Cs₂PdBr₄F₂ [No. 139]
functional: r2SCAN+rVV10
mass per unit volume: 4.49 g cm⁻³
ΔE vs. competing phases: 67 meV atom⁻¹
cohesive energy E_c: 3.05 eV per atom

Cs8BiTe [P4mm]
functional: rev-vdW-DF2
remark: the magnetic order is undecided
highest magnetic moment on any atom: 0.02 μB
magnetisation μ_0M: 0.01 T
magnitude of the spin polarisation P at the Fermi energy: 14 %
min(E_non-FM) − E_FM: 1.5 meV per magnetic atom

KSrBi₂O₆ [No. 26], neutral oxygen vacancy defect
functional: PBEsol
change in total cell magnetization due to one vacancy: 0.00 μB

YPS (100) [No. 62]
functional: r2SCAN
γ_surf: 0.45 J m-2